According to r2SCAN meta-GGA, W4Se5Te3 [P3m1] has a theoretical widest gap in the density of states around E_F of 0.679 eV and a theoretical gap between the highest occupied and lowest unoccupied levels of 0.679 eV.